Simulation summary

Formula; Symmetry; Method; Remark; Energy of formation [eV per atom]
Ag2HgGeSSe3; Cm; HSE; -; -0.30
CaNiSi (calcium nickel silicide); P4/nmm; HSE; -; -0.53
PbZn3Te4 (lead zinc telluride); R3m; GGA-PBEsol; -; -0.30
MgGa2Se2Te2; P1; r²SCAN+D4; -; -0.75
SnGe2; Imm2; GGA-PBEsol; -; 0.03
Y5Ga; P4/mmm; r²SCAN; -; -0.20
Ir3Ge (iridium germanide); I4/mcm; GGA-PBEsol; -; -0.11
BiSbAlS4Br; Cm; DFT-LDA; doubtful: it includes the strain energy of another functional's geometry; -0.77
intermetallic Zn2AuCu; P4/mmm; GGA-PBEsol; -; -0.16
SnSi5P6; Cm; HSE; doubtful: it includes the strain energy of another functional's geometry; -0.11
intermetallic MgYAgAu; I4/mmm; GGA-PBEsol; -; -0.51
Ga2S2Te; I4_1md; DFT-LDA; doubtful: it includes the strain energy of another functional's geometry; -0.60
NbTaAl10; P312; LDA+SOC; -; -0.19
intermetallic SrAu5Zn; I-4m2; r²SCAN; -; -0.45
intermetallic WNi2; Cmcm; r²SCAN; -; -0.04
Ba2IrZnO6 (barium iridium zinc oxide); Fm-3m; DFT-LDA; "not the ground state; doubtful"; -2.27
Au2B (gold boride); Pnnm; BLYP; -; 0.47
ScPt6Cu; P4/mmm; PET-OMat-S (machine-learned potential); -; -0.57
GaAl2B2As5; R3m; r²SCAN+D3(BJ)-ATM+SOC; doubtful: it includes the strain energy of another functional's geometry; -0.15
Ni3InC (nickel indium carbide); Pm-3m; WC; -; -0.09
intermetallic WAgGa; P4/nmm; DFT-LDA; -; 0.05
InBiSe4; P2/c; GGA-PBEsol; -; -0.22
HgZn3SSe3; Cm; PET-OMat-S (machine-learned potential); -; -0.58
Cu2TeI5Br; P1; rVV10; -; -0.47